compound  case  functional  remark  force on the projectile [eV/Å]  distance from the projectile to the nearest O atom [Å]  depth of the projectile (below the host's highest atom, negative above it) [Å]
Si(100)-(2×1) with 0.5 ML OH and 0.5 ML H, one of each on every dimer, OH on the same side of every dimer in the row  one impact of a neutral 25 eV Ar atom, incident along the normal, aimed at a point 0.1 Å from the highest Si atom, on a line that passes 0.97 Å from H 2.0 Å above the top and 0.73 Å from O 1.5 Å above the top, slab at 0 K, at the moment of the greatest force on the projectile  r2SCAN molecular dynamics  one trajectory, not a mean  20.9  1.70  -2.76